Simulation summary

Mn replacing Al at the 180° (10-10) DW in wurtzite-phase AlN, the zigzag inversion boundary IDB*, charge -1, one defect per 93 Å² of wall / r²SCAN+rVV10 / shortest bond of Mn (at its best place at the wall) 2.02 Å / Bader charge of Mn (at its best place at the wall) 1.28 e / magnetic moment of Mn (at its best place at the wall) 4.25 μB / shortest bond of Mn (in its preferred domain) 2.05 Å / Bader charge of Mn (in its preferred domain) 1.28 e / magnetic moment of Mn (in its preferred domain) 4.25 μB